Computed values

formula, space group, method, volume [Å³ per atom]
Cu1 In2 Mn1 S4, Amm2, MACE-MPA-0 (machine-learned potential), 23.1